Computed values

r2SCAN on HSE06 geometries gives a Ca atom occupying a Hf lattice site in monoclinic HfO2 (charge -1, spin 1/2, about C1 symmetry, nucleus: Hf with 7 O at 2.04 to 2.22 Å, 2.2 Å from the atom with the most spin) (remark: this charge is never the stable one) a spin density integrated over the atom's Voronoi cell of -0.012 electrons.